Computed values

| compound | case | method | electronic density of states near the Fermi level (within about 0.4 eV) [states/eV per atom] | spin polarization ratio near the Fermi energy [%] | total magnetization of the cell [μ_B] | largest single-site spin moment (m$_{max}$) [μ_B] |
|---|---|---|---|---|---|---|
| skutterudite EuFe$_{4}$P$_{12}$ | $\mathrm{P_{Fe}}$[0], 34-atom supercell | DFT (r2SCAN) | 0.320 | 61.70 | 13.04 | 6.354 |